Computed values

Ca3STe2 (space group P-3m1, No. 164) was studied in GGA-PBEsol, where its energy of formation equals -1.80 eV per atom.

Li2ZnSc2Se4S (space group Cm) was studied in r²SCAN, where its energy of formation equals -1.50 eV per atom.

Tl2SCl6 (space group Immm, No. 71) (on the lattice of K2SCl6) was studied in r²SCAN, where its mean distance to the nearest neighbour equals 2.578 Å and its mean distance from the Tl site to its 12 nearest neighbours equals 3.449 Å.

Within DFT-LDA, Ru2Pt (space group P-62m, No. 189) is found to have a density of states within about 0.2 eV of the Fermi level of 1.151 states/eV per atom.